Relaxed structures from a DFT study of an ordered monolayer of the sulfonic acid C10H5F17O3S (R-SO3H → RSO3* + H*, R = 1H,1H,2H,2H-perfluorodecyl, H* on a surface anion) on bare monoclinic HfO2(001)

They can include metastable forms, forms that only their symmetry keeps from distorting, and reference structures, such as a clean host or a free molecule. Many lattices were held, and may come from another functional. Learned potentials proposed many of the starting structures, and made any amorphous part.

A slab (10 C, 17 F, 5 H, 8 Hf, 19 O and 1 S atoms), relaxed in rev-vdW-DF2 with the first 6 atoms held:
60
Lattice="5.0895 0 0 0 5.1842 0 0 0 42" pbc="T T F"
O 4.043 3.686 1
O 1.29 1.035 1.263
Hf 2.806 4.949 1.895
Hf 0.106 2.399 2.099
O 1.55 3.67 2.667
O 3.633 1.3 2.998
O 3.937 3.965 3.576
O 0.864 1.61 4.007
Hf 2.476 2.812 4.464
Hf 4.748 0.22 4.828
O 1.256 4.194 5.276
O 3.18 1.305 5.747
O 3.608 3.848 6.164
O 0.424 0.947 6.694
Hf 2.075 4.957 7.106
Hf 4.304 2.367 7.468
O 0.877 3.517 7.893
O 2.762 1.304 8.381
O 3.196 3.953 8.819
O 5.08 1.604 9.324
Hf 1.627 2.756 9.74
Hf 3.968 0.167 10.141
O 0.502 4.228 10.519
H 1.469 0.256 10.886
O 2.169 0.995 10.879
O 3.052 3.472 11.418
O 4.503 1.526 11.965
S 3.805 2.718 12.531
H 1.868 1.483 13.076
O 4.668 3.611 13.262
C 2.55 2.121 13.654
H 2.014 3.018 14.002
H 3.79 0.487 14.412
C 3.26 1.378 14.788
H 3.996 2.037 15.272
F 1.386 5.18 15.318
C 2.265 0.931 15.841
F 1.501 1.998 16.265
F 3.568 4.313 16.634
C 2.989 0.294 17.074
F 3.983 1.158 17.448
F 1.124 4.303 17.966
C 2.111 5.171 18.336
F 1.546 1.155 18.756
F 3.466 3.376 19.135
C 2.909 4.552 19.545
F 3.906 0.237 19.886
F 1.053 3.394 20.501
C 2.042 4.276 20.829
F 1.479 0.265 21.235
F 3.417 2.5 21.643
C 2.854 3.679 22.037
F 3.845 4.557 22.375
F 1.023 2.5 23.031
C 2.003 3.404 23.325
F 1.426 4.567 23.747
F 3.412 1.662 24.218
C 2.811 2.828 24.538
F 3.747 3.705 24.958
F 1.942 2.603 25.55

A slab (10 C, 17 F, 5 H, 8 Hf, 19 O and 1 S atoms), relaxed in rev-vdW-DF2 with the first 6 atoms held:
60
Lattice="5.0895 0 0 0 5.1842 0 0 0 42" pbc="T T F"
O 4.043 3.686 1
O 1.29 1.035 1.263
Hf 2.806 4.949 1.895
Hf 0.106 2.399 2.099
O 1.55 3.67 2.667
O 3.633 1.3 2.998
O 3.936 3.965 3.577
O 0.865 1.609 4.006
Hf 2.474 2.813 4.464
Hf 4.748 0.222 4.827
O 1.255 4.194 5.279
O 3.181 1.307 5.748
O 3.608 3.851 6.167
O 0.426 0.953 6.693
Hf 2.075 4.961 7.107
Hf 4.306 2.371 7.468
O 0.878 3.523 7.898
O 2.765 1.308 8.381
O 3.199 3.955 8.822
O 5.085 1.606 9.325
Hf 1.63 2.759 9.743
Hf 3.973 0.17 10.142
O 0.505 4.23 10.524
H 1.474 0.258 10.887
O 2.175 0.997 10.881
O 3.05 3.473 11.422
O 4.512 1.537 11.97
S 3.806 2.724 12.535
H 1.948 1.386 13.098
O 4.659 3.626 13.269
C 2.556 2.11 13.657
H 1.94 2.98 13.929
H 3.957 0.685 14.543
C 3.284 1.501 14.857
F 1.679 4.987 15.343
H 3.885 2.272 15.362
C 2.303 0.926 15.86
F 1.304 1.834 16.148
F 3.956 4.764 16.882
C 3.025 0.541 17.193
F 3.679 1.664 17.619
F 1.46 4.095 17.929
C 2.137 0.012 18.369
F 1.243 0.989 18.701
F 3.704 3.705 19.364
C 2.944 4.797 19.662
F 3.766 0.647 20.002
F 1.135 3.513 20.544
C 2.049 4.459 20.91
F 1.395 0.411 21.291
F 3.43 2.727 21.806
C 2.851 3.914 22.148
F 3.829 4.814 22.463
F 0.995 2.776 23.136
C 1.985 3.669 23.431
F 1.422 4.843 23.835
F 3.349 1.91 24.368
C 2.774 3.096 24.658
F 3.729 3.961 25.064
F 1.896 2.913 25.67

A slab (10 C, 17 F, 5 H, 8 Hf, 19 O and 1 S atoms), relaxed in rev-vdW-DF2 with the first 6 atoms held:
60
Lattice="5.0895 0 0 0 5.1842 0 0 0 42" pbc="T T F"
O 4.043 3.686 1
O 1.29 1.035 1.263
Hf 2.806 4.949 1.895
Hf 0.106 2.399 2.099
O 1.55 3.67 2.667
O 3.633 1.3 2.998
O 3.942 3.967 3.572
O 0.851 1.632 4.027
Hf 2.479 2.817 4.461
Hf 4.745 0.218 4.832
O 1.285 4.233 5.238
O 3.175 1.319 5.765
O 3.624 3.856 6.161
O 0.398 0.887 6.728
Hf 2.073 4.945 7.102
Hf 4.296 2.36 7.463
O 0.963 3.417 7.785
O 2.799 1.212 8.432
O 3.285 3.857 8.848
O 0.01 1.709 9.31
Hf 1.593 2.813 9.749
Hf 4.067 0.161 10.019
O 0.801 4.546 10.226
O 2.81 1.559 10.998
O 0.473 2.493 11.878
O 3.787 4.276 11.877
H 2.769 1.647 11.975
S 4.638 3.315 12.694
H 0.987 5.129 13.049
O 3.762 2.511 13.532
C 0.588 4.35 13.72
H 1.41 3.689 14.038
H 4.13 0.445 14.587
C 4.887 4.896 14.905
F 1.272 1.541 15.354
H 4.383 4.067 15.424
C 0.718 0.394 15.901
F 1.776 4.751 16.227
F 4.138 1.751 16.887
C 5.049 0.777 17.214
F 4.37 4.845 17.618
F 1.552 2.359 17.994
C 0.827 1.28 18.417
F 1.68 0.277 18.774
F 4.372 2.818 19.377
C 5.088 1.7 19.689
F 4.224 0.691 20
F 1.823 2.921 20.629
C 0.872 1.999 20.964
F 1.484 0.842 21.347
F 4.589 3.749 21.842
C 0.054 2.551 22.189
F 4.145 1.664 22.478
F 1.891 3.673 23.227
C 0.896 2.775 23.492
F 1.453 1.594 23.887
F 4.608 4.52 24.432
C 0.086 3.328 24.715
F 4.212 2.459 25.089
F 0.946 3.493 25.746

A slab (20 C, 34 F, 10 H, 24 Hf, 54 O and 2 S atoms), relaxed in rev-vdW-DF2 with the first 18 atoms held:
144
Lattice="-10.179 5.1842 0 -5.0895 -5.1842 0 0 0 42" pbc="T T F"
O -11.226 -1.498 1
O -6.136 -1.498 1
O -11.226 3.686 1
O -13.978 1.035 1.263
O -8.889 1.035 1.263
O -3.799 1.035 1.263
Hf -12.462 -0.235 1.895
Hf -7.373 -0.235 1.895
Hf -2.283 -0.235 1.895
Hf -4.983 -2.785 2.099
Hf -10.072 2.399 2.099
Hf -4.983 2.399 2.099
O -8.629 -1.515 2.667
O -3.539 -1.515 2.667
O -8.629 3.67 2.667
O -6.546 -3.885 2.998
O -11.635 1.299 2.998
O -6.546 1.299 2.998
O -11.336 -1.224 3.581
O -6.244 -1.211 3.555
O -11.332 3.962 3.594
O -4.223 -3.578 4.022
O -9.308 1.584 4.004
O -4.206 1.596 3.962
Hf -7.698 -2.376 4.442
Hf -2.611 -2.375 4.484
Hf -7.699 2.789 4.466
Hf -5.412 -4.976 4.837
Hf -10.533 0.213 4.843
Hf -5.437 0.247 4.807
O -8.959 -1.049 5.318
O -3.838 -0.974 5.266
O -8.938 4.15 5.298
O -6.968 -3.873 5.72
O -7.014 1.285 5.75
O -12.098 1.288 5.758
O -6.556 -1.332 6.102
O -11.664 -1.352 6.169
O -1.506 -1.361 6.217
O -4.604 1.081 6.594
O -4.67 -4.275 6.734
O -9.759 0.946 6.699
Hf -3.001 -0.13 7.042
Hf -13.234 -0.333 7.135
Hf -8.103 -0.243 7.088
Hf -5.8 -2.741 7.439
Hf -11.006 2.297 7.521
Hf -5.854 2.413 7.545
O -4.198 -1.497 7.895
O -9.386 3.457 7.932
O -9.346 -1.529 8.09
O -7.338 -3.854 8.348
O -12.632 1.273 8.368
O -7.433 1.261 8.387
O -6.888 -1.289 8.66
O -12.069 -1.331 8.816
O -1.788 -1.229 8.981
O -4.923 1.495 9.197
O -5.041 -3.387 9.364
O -10.278 1.436 9.434
Hf -8.379 -2.559 9.664
Hf -3.573 -2.078 9.839
Hf -8.576 2.604 9.814
Hf -6.272 0.199 10.039
Hf -0.677 0.096 10.053
Hf -11.942 0.401 10.122
O -14.031 -0.568 10.295
O -4.682 -0.795 10.782
O -7.307 -3.948 10.916
O -7.272 1.655 10.939
O -7.748 -1.03 10.955
O -12.79 1.884 11.062
O -9.693 -2.651 11.544
O -11.224 -0.755 11.735
H -8.1 -0.82 11.85
O -9.698 2.505 11.837
H -2.413 1.167 11.868
O -0.877 -0.637 12.024
S -10.296 -1.671 12.482
S -10.129 3.581 12.764
H -6.954 2.08 12.919
O -9.317 -0.912 13.24
H -12.013 2.312 13.3
O -9.075 4.252 13.48
F -6.68 -0.313 13.643
H -4.566 1.103 13.631
C -6.209 2.55 13.584
C -11.258 2.828 13.915
H -10.014 1.082 14.312
C -5.33 1.518 14.31
H -6.705 3.26 14.261
H -1.547 -1.514 14.449
C -6.198 0.356 14.752
F -6.265 -2.82 14.863
C -10.517 1.889 14.868
F -4.34 -1.115 14.953
F -12.542 0.681 15.094
H -4.824 1.959 15.181
F -7.287 0.827 15.461
H -9.763 2.434 15.459
C -5.466 -0.707 15.626
C -11.526 1.27 15.817
C -6.322 -1.998 15.955
F -10.238 -0.715 15.991
F -7.627 -1.645 16.158
F -2.021 0.448 16.513
F -12.101 2.243 16.615
F -12.873 -1.168 16.834
F -5.063 -0.091 16.775
C -10.914 0.197 16.767
F -4.603 -3.289 16.967
C -5.855 -2.804 17.216
F -5.864 2.401 17.541
C -6.792 -3.998 17.619
F -10.009 0.829 17.572
C -11.922 -0.618 17.65
F -10.466 4.49 18.008
F -7.943 -3.479 18.136
F -5.815 -1.967 18.291
C -11.258 -1.798 18.442
F -12.529 0.222 18.537
C -1.04 0.222 18.683
F -3.069 -1.03 18.775
F -7.151 0.47 18.942
F -10.105 -1.369 19.025
F -8.382 2.756 19.129
F -5.309 -4.247 19.507
C -2.084 -0.525 19.576
F -11.263 2.471 19.635
C -7.088 2.767 19.56
C -6.679 1.294 19.924
F -5.316 1.214 19.96
C -11.69 3.477 20.423
F -2.626 0.369 20.451
F -7.902 -1.451 20.708
F -7.004 3.552 20.672
F -2.497 -2.174 21.222
F -10.664 3.899 21.196
F -5.809 -1.15 21.311
C -7.23 0.789 21.297
F -8.558 1.1 21.387
C -7.085 -0.755 21.525
F -6.555 1.414 22.302
F -7.419 -1.034 22.804

A slab (20 C, 34 F, 10 H, 24 Hf, 54 O and 2 S atoms), relaxed in rev-vdW-DF2 with the first 18 atoms held:
144
Lattice="-10.179 5.1842 0 -5.0895 -5.1842 0 0 0 42" pbc="T T F"
O -11.226 -1.498 1
O -6.136 -1.498 1
O -11.226 3.686 1
O -13.978 1.035 1.263
O -8.889 1.035 1.263
O -3.799 1.035 1.263
Hf -12.462 -0.235 1.895
Hf -7.373 -0.235 1.895
Hf -2.283 -0.235 1.895
Hf -4.983 -2.785 2.099
Hf -10.072 2.399 2.099
Hf -4.983 2.399 2.099
O -8.629 -1.515 2.667
O -3.539 -1.515 2.667
O -8.629 3.67 2.667
O -6.546 -3.885 2.998
O -11.635 1.299 2.998
O -6.546 1.299 2.998
O -11.337 -1.227 3.593
O -6.249 -1.213 3.566
O -11.332 3.964 3.577
O -4.219 -3.579 4
O -9.301 1.581 3.993
O -4.209 1.591 3.976
Hf -7.702 -2.381 4.455
Hf -2.615 -2.37 4.465
Hf -7.706 2.797 4.476
Hf -5.418 -4.966 4.827
Hf -10.521 0.216 4.835
Hf -5.444 0.241 4.816
O -8.973 -1.068 5.339
O -3.853 -0.99 5.281
O -8.929 4.172 5.288
O -6.985 -3.879 5.743
O -12.078 1.301 5.738
O -7.007 1.292 5.745
O -6.576 -1.332 6.12
O -11.666 -1.339 6.215
O -1.497 -1.344 6.16
O -4.619 1.059 6.64
O -4.64 -4.214 6.676
O -9.719 0.98 6.662
Hf -13.213 -0.252 7.129
Hf -8.108 -0.247 7.1
Hf -3.018 -0.197 7.07
Hf -5.848 -2.781 7.456
Hf -10.969 2.345 7.459
Hf -5.827 2.402 7.541
O -4.265 -1.535 7.915
O -9.383 3.571 7.919
O -9.375 -1.51 8.128
O -7.414 -3.877 8.385
O -12.519 1.294 8.357
O -7.393 1.268 8.373
O -6.931 -1.308 8.696
O -1.893 -1.248 8.802
O -12.112 -1.226 8.926
O -5.062 -3.528 9.298
O -10.156 1.502 9.315
O -4.981 1.542 9.285
Hf -8.411 -2.572 9.718
Hf -3.599 -2.192 9.832
Hf -8.527 2.683 9.768
Hf -0.865 0.013 10.022
Hf -6.335 0.192 10.064
Hf -11.655 0.469 10.147
O -9.456 4.235 10.588
O -4.785 -0.918 10.734
O -13.104 1.455 10.911
O -7.257 -3.874 11.012
O -7.876 -0.991 10.969
O -7.399 1.623 10.985
O -1.914 -1.334 11.491
O -9.668 -2.803 11.739
O -11.236 -0.937 11.662
H -8.23 -0.753 11.857
H -2.494 1.196 11.924
O -10.638 1.859 11.894
S -11.303 3.018 12.534
S -10.333 -1.752 12.555
H -6.947 1.94 13.021
H -12.994 1.493 13.07
H -3.91 -1.382 13.24
O -9.412 -0.908 13.294
O -10.45 3.892 13.292
C -12.534 2.32 13.627
C -6.315 2.564 13.674
F -5.121 -3.518 14.049
H -12.945 -1.098 13.959
C -3.41 -1.863 14.097
H -5.632 1.933 14.266
H -11.93 1.932 14.463
C -7.147 3.493 14.562
H -2.971 -1.086 14.745
F -6.061 -0.898 14.653
F -8.765 1.775 14.766
C -4.453 -2.636 14.885
H -11.599 -1.018 15.157
F -7.69 -2.772 15.256
C -7.961 2.617 15.504
C -5.537 -1.765 15.579
F -9.74 4.16 15.828
F -3.833 -3.383 15.867
C -6.725 -2.595 16.213
F -7.116 1.821 16.26
F -4.918 -1.021 16.547
C -8.85 3.396 16.52
F -6.273 -3.822 16.597
F -10.033 1.324 16.954
F -9.726 -2.081 17.112
F -11.804 3.334 17.13
F -13.126 -0.944 17.227
F -7.601 -0.598 17.16
C -7.372 -1.907 17.46
C -9.624 2.486 17.556
F -3.569 1.277 17.779
C -8.729 -2.552 17.92
C -10.907 3.168 18.151
F -6.482 -1.985 18.494
F -8.762 2.168 18.56
F -12.144 1.218 18.702
F -10.561 4.391 18.652
F -3.308 -1.314 19.058
F -11.33 -1.485 19.236
F -5.879 1.502 19.264
C -11.632 2.347 19.275
C -9.079 -2.226 19.417
F -8.796 -0.91 19.656
F -4.421 -3.599 19.756
C -5.488 2.705 19.784
C -2.622 -2.051 19.979
F -8.294 -3.002 20.221
F -10.737 1.986 20.237
C -3.644 -2.995 20.7
F -2.077 -1.198 20.896
F -5.203 -1.216 21.099
C -5.797 2.683 21.316
F -13.143 1.23 21.396
F -7.137 2.62 21.483
C -4.604 -2.271 21.699
F -10.425 -1.372 21.904
F -5.238 1.613 21.917
F -5.555 -3.145 22.097
F -3.937 -1.836 22.788

A slab (20 C, 34 F, 10 H, 24 Hf, 54 O and 2 S atoms), relaxed in rev-vdW-DF2 with the first 18 atoms held:
144
Lattice="-10.179 5.1842 0 -5.0895 -5.1842 0 0 0 42" pbc="T T F"
O -11.226 -1.498 1
O -6.136 -1.498 1
O -11.226 3.686 1
O -13.978 1.035 1.263
O -8.889 1.035 1.263
O -3.799 1.035 1.263
Hf -12.462 -0.235 1.895
Hf -7.373 -0.235 1.895
Hf -2.283 -0.235 1.895
Hf -4.983 -2.785 2.099
Hf -10.072 2.399 2.099
Hf -4.983 2.399 2.099
O -8.629 -1.515 2.667
O -3.539 -1.515 2.667
O -8.629 3.67 2.667
O -6.546 -3.885 2.998
O -11.635 1.299 2.998
O -6.546 1.299 2.998
O -11.331 -1.228 3.584
O -6.249 -1.213 3.585
O -11.329 3.973 3.567
O -4.233 -3.564 4.013
O -9.306 1.6 4
O -4.224 1.603 4.004
Hf -2.614 -2.37 4.449
Hf -7.7 -2.386 4.468
Hf -7.7 2.805 4.474
Hf -5.439 -4.956 4.833
Hf -10.505 0.21 4.824
Hf -5.44 0.229 4.834
O -8.935 -1.035 5.31
O -3.845 -0.991 5.273
O -8.908 4.218 5.257
O -12.073 1.301 5.719
O -7.001 1.296 5.749
O -7.01 -3.881 5.755
O -1.488 -1.337 6.123
O -11.653 -1.347 6.204
O -6.569 -1.348 6.185
O -4.686 -4.241 6.724
O -9.728 0.956 6.663
O -4.656 0.967 6.714
Hf -3.036 -0.262 7.098
Hf -13.196 -0.222 7.094
Hf -8.098 -0.24 7.115
Hf -10.954 2.375 7.405
Hf -5.887 -2.807 7.515
Hf -5.821 2.392 7.532
O -9.307 3.531 7.832
O -4.213 -1.708 7.894
O -9.337 -1.578 8.008
O -12.503 1.329 8.311
O -7.407 -3.949 8.401
O -7.391 1.29 8.391
O -1.874 -1.29 8.747
O -6.996 -1.227 8.84
O -12.081 -1.225 8.913
O -10.128 1.579 9.254
O -5.031 1.615 9.395
O -5.138 -3.53 9.456
Hf -3.372 -2.578 9.711
Hf -8.551 2.757 9.694
Hf -8.544 -2.377 9.907
Hf -1.306 0.196 10.048
Hf -6.331 0.305 10.136
Hf -11.195 0.203 10.173
O -4.455 -0.907 10.474
O -9.629 4.336 10.553
O -9.842 -1.108 10.774
H -14.026 -0.094 10.778
O -12.965 0.945 10.808
O -7.571 1.624 10.947
O -2.66 1.232 10.994
H -3.929 -0.325 11.078
O -1.999 -1.676 11.33
O -7.163 -1.348 11.374
O -10.659 1.639 11.954
O -5.808 0.194 12.518
S -11.428 2.799 12.495
S -6.48 -1.108 12.733
H -13.332 1.513 12.843
O -5.67 -2.218 13.15
H -8.322 -2.98 13.282
H -8.5 -0.137 13.345
O -10.653 3.739 13.251
C -12.741 2.155 13.509
H -3.17 -2.164 13.808
C -7.869 -0.894 13.838
F -12.884 -0.726 13.891
C -8.606 -2.234 14.043
H -9.693 -2.082 13.957
H -11.15 1.023 14.527
F -3.295 0.122 14.736
C -12.177 1.381 14.709
H -7.463 -0.471 14.771
C -13.048 0.158 14.944
F -14.377 0.513 14.99
C -8.318 -2.803 15.422
F -5.207 1.052 15.395
F -6.964 -2.924 15.641
H -12.156 2.009 15.61
F -8.846 2.639 15.601
C -3.861 0.971 15.653
F -11.454 -1.122 16.15
F -4.089 -1.87 16.333
C -12.718 -0.591 16.264
F -8.797 -1.93 16.382
C -8.61 3.446 16.678
C -3.675 0.365 17.088
F -9.791 4.007 17.072
C -4.404 -1.002 17.344
F -5.752 -0.795 17.338
F -2.341 0.161 17.301
F -12.71 0.336 17.27
F -7.213 1.617 17.312
F -10.079 1.296 17.734
C -8.057 2.548 17.849
F -4.145 1.266 17.997
F -5.218 -3.625 18.091
F -2.749 -2.201 18.589
C -9.184 1.8 18.638
C -4.004 -1.672 18.714
F -8.406 -0.452 18.707
F -7.357 3.321 18.726
C -4.975 -2.817 19.162
F -9.822 2.697 19.444
C -8.655 0.613 19.521
F -6.152 -2.258 19.572
F -3.992 -0.718 19.687
F -13.682 0.607 19.824
F -10.927 0.152 20.105
F -7.488 0.99 20.123
F -1.183 -0.024 20.183
C -4.414 -3.702 20.331
F -9.636 -2.218 20.34
C -9.667 0.172 20.632
C -5.503 -4.542 21.076
C -9.39 -1.242 21.239
F -3.797 -2.909 21.256
F -8.106 -1.333 21.653
F -9.626 1.075 21.651
F -6.292 -3.757 21.837
F -9.978 4.928 21.877
F -10.205 -1.424 22.302

A slab (10 C, 17 F, 5 H, 16 Hf, 35 O and 1 S atoms), relaxed in rev-vdW-DF2 with the first 12 atoms held:
84
Lattice="10.179 0 0 0 5.1842 0 0 0 42" pbc="T T F"
O 4.043 3.686 1
O 9.132 3.686 1
O 1.29 1.035 1.263
O 6.38 1.035 1.263
Hf 2.806 4.949 1.895
Hf 7.896 4.949 1.895
Hf 0.106 2.399 2.099
Hf 5.196 2.399 2.099
O 1.55 3.67 2.667
O 6.64 3.67 2.667
O 3.633 1.3 2.998
O 8.723 1.3 2.998
O 3.935 3.961 3.594
O 9.014 3.962 3.574
O 0.872 1.607 3.977
O 5.98 1.568 3.982
Hf 2.467 2.808 4.472
Hf 7.557 2.809 4.471
Hf 4.746 0.23 4.831
Hf 9.835 0.232 4.812
O 1.26 4.205 5.268
O 6.265 4.103 5.369
O 3.203 1.305 5.721
O 8.272 1.309 5.753
O 8.663 3.858 6.135
O 3.602 3.864 6.225
O 0.478 1.031 6.601
O 5.577 1.042 6.663
Hf 7.13 4.908 7.144
Hf 2.063 5.013 7.087
Hf 9.38 2.363 7.441
Hf 4.414 2.437 7.502
O 0.779 3.643 7.844
O 5.861 3.706 8.165
O 2.808 1.421 8.324
O 7.852 1.215 8.413
O 8.343 3.801 8.735
O 3.058 4.098 8.933
O 0.102 1.534 9.2
O 5.224 1.519 9.348
Hf 1.459 2.923 9.717
Hf 6.931 2.621 9.906
Hf 9.036 0.14 10.045
Hf 3.683 0.536 10.045
O 0.431 4.265 10.703
O 7.301 4.389 10.927
O 8.181 1.646 11.013
O 2.519 1.765 10.965
O 5.484 2.493 11.746
O 4.108 4.496 11.667
H 7.053 4.629 11.847
S 4.879 3.56 12.579
H 3.281 1.919 12.975
H 2.036 4.136 13.018
O 5.807 4.309 13.395
C 3.635 2.761 13.585
F 0.944 1.854 13.757
C 2.465 3.687 13.928
F 9.893 4.422 13.898
F 8.442 2.366 14.435
H 4.177 2.403 14.473
C 1.372 2.866 14.594
H 2.763 4.495 14.616
C 0.127 3.716 14.996
C 9.074 2.892 15.522
F 7.657 4.812 15.644
F 1.873 2.259 15.731
F 6.233 2.256 15.788
F 0.544 4.607 15.946
F 9.515 1.871 16.316
C 8.055 3.73 16.373
F 5.039 4.498 16.471
C 6.788 2.924 16.844
F 4.112 2 17.481
C 5.663 3.817 17.483
F 8.692 4.159 17.503
F 2.682 4.394 17.718
F 7.201 2.01 17.768
C 4.581 3.01 18.277
F 6.223 4.715 18.339
C 3.349 3.847 18.757
F 5.149 2.471 19.392
F 2.509 3.024 19.422
F 3.747 4.833 19.591

A slab (10 C, 17 F, 5 H, 16 Hf, 35 O and 1 S atoms), relaxed in rev-vdW-DF2 with the first 12 atoms held:
84
Lattice="10.179 0 0 0 5.1842 0 0 0 42" pbc="T T F"
O 4.043 3.686 1
O 9.132 3.686 1
O 1.29 1.035 1.263
O 6.38 1.035 1.263
Hf 2.806 4.949 1.895
Hf 7.896 4.949 1.895
Hf 0.106 2.399 2.099
Hf 5.196 2.399 2.099
O 1.55 3.67 2.667
O 6.64 3.67 2.667
O 3.633 1.3 2.998
O 8.723 1.3 2.998
O 3.934 3.972 3.592
O 9.024 3.96 3.559
O 0.872 1.597 3.985
O 5.963 1.587 4.004
Hf 2.477 2.797 4.465
Hf 7.572 2.799 4.458
Hf 4.739 0.232 4.845
Hf 9.845 0.21 4.814
O 6.299 4.143 5.318
O 1.257 4.171 5.279
O 3.179 1.293 5.733
O 8.272 1.283 5.743
O 8.687 3.823 6.108
O 3.612 3.841 6.201
O 0.468 0.98 6.634
O 5.533 1.017 6.728
Hf 7.149 4.91 7.086
Hf 2.076 4.971 7.096
Hf 9.42 2.357 7.449
Hf 4.346 2.439 7.539
O 0.809 3.6 7.894
O 5.877 3.675 8.064
O 7.837 1.226 8.378
O 2.805 1.334 8.351
O 8.349 3.837 8.675
O 3.094 4.009 8.872
O 0.032 1.56 9.271
O 5.121 1.701 9.544
Hf 6.93 2.622 9.74
Hf 1.446 2.921 9.819
Hf 8.941 0.146 10.064
Hf 3.645 0.44 10.086
O 0.233 4.17 10.731
O 7.108 4.327 10.841
O 2.322 1.504 10.936
O 7.971 1.59 11.02
O 2.962 4.019 11.469
H 6.622 4.756 11.575
O 4.794 0.153 12.055
S 3.78 4.408 12.686
H 2.515 1.125 13.019
H 1.014 4.166 13.114
F 0.009 1.325 13.355
O 4.294 3.301 13.436
C 2.704 0.252 13.663
F 8.623 4.42 13.877
C 1.41 4.692 14.001
C 0.353 0.514 14.418
H 3.282 0.553 14.546
H 1.563 3.965 14.811
F 7.93 1.832 14.875
C 9.232 5.016 14.949
F 6.25 4.837 14.952
F 0.842 1.353 15.404
C 8.219 0.774 15.685
F 9.604 4.04 15.839
F 5.386 1.94 15.957
C 6.868 0.088 16.088
F 4.137 4.566 16.551
F 8.825 1.225 16.824
C 5.859 1.022 16.851
F 2.954 1.834 16.904
F 7.146 4.198 16.885
C 4.645 0.249 17.485
F 6.495 1.673 17.865
F 1.768 4.657 17.853
C 3.477 1.168 17.973
F 5.096 4.717 18.553
C 2.289 0.419 18.669
F 3.966 2.077 18.865
F 1.326 1.324 18.951
F 2.687 5.019 19.818

A slab (10 C, 17 F, 5 H, 16 Hf, 35 O and 1 S atoms), relaxed in rev-vdW-DF2 with the first 12 atoms held:
84
Lattice="5.0895 0 0 0 10.3684 0 0 0 42" pbc="T T F"
O 4.043 3.686 1
O 4.043 8.87 1
O 1.29 1.035 1.263
O 1.29 6.219 1.263
Hf 2.806 4.949 1.895
Hf 2.806 10.133 1.895
Hf 0.106 2.399 2.099
Hf 0.106 7.583 2.099
O 1.55 3.67 2.667
O 1.55 8.854 2.667
O 3.633 1.3 2.998
O 3.633 6.484 2.998
O 3.935 3.967 3.569
O 3.927 9.147 3.6
O 0.874 1.596 3.993
O 0.87 6.791 3.995
Hf 2.476 2.812 4.457
Hf 2.464 7.997 4.482
Hf 4.759 0.223 4.834
Hf 4.737 5.418 4.819
O 1.24 4.192 5.264
O 1.243 9.355 5.314
O 3.194 1.312 5.745
O 3.181 6.496 5.747
O 3.602 3.854 6.143
O 3.598 9.043 6.236
O 0.46 0.979 6.656
O 0.444 6.179 6.671
Hf 2.061 4.952 7.079
Hf 2.061 10.149 7.152
Hf 4.295 2.36 7.441
Hf 4.328 7.562 7.516
O 0.85 3.536 7.883
O 0.848 8.775 7.986
O 2.812 1.274 8.393
O 2.803 6.429 8.38
O 3.174 3.903 8.765
O 3.215 9.079 8.975
O 0.096 1.534 9.24
O 0.091 6.719 9.322
Hf 1.611 2.814 9.735
Hf 1.627 7.908 9.836
Hf 3.907 5.363 10.039
Hf 4.124 0.165 10.141
O 0.504 4.241 10.481
O 0.406 9.242 10.752
O 2.313 0.972 10.869
O 2.75 6.689 10.985
O 3.105 3.588 11.411
H 1.957 0.847 11.774
O 4.665 1.691 11.908
S 3.765 2.723 12.505
H 0.513 4.127 12.62
H 3.422 5.498 13.191
F 0.82 6.412 13.202
O 2.758 2.204 13.403
C 4.851 3.837 13.371
F 3.903 8.04 13.705
C 4.107 5.051 13.936
H 0.238 3.221 14.147
C 0.038 6.116 14.303
F 0.25 0.341 14.586
F 1.474 8.56 14.657
H 3.514 4.791 14.825
C 4.484 7.45 14.795
F 0.898 5.648 15.283
C 0.374 8.473 15.449
F 3.528 9.905 15.572
C 4.887 9.942 15.623
F 3.522 7.136 15.719
F 3.861 2.1 16.32
F 0.964 2.424 16.277
F 0.736 7.985 16.675
C 0.196 0.274 16.97
C 5.032 1.825 16.965
F 1.521 0.076 17.218
F 4.286 4.589 17.528
F 4.552 10.079 17.975
F 1.305 4.367 18.131
C 4.958 2.455 18.397
C 0.036 4.01 18.422
F 3.742 2.161 18.939
F 0.848 1.921 19.183
F 4.822 4.462 19.657
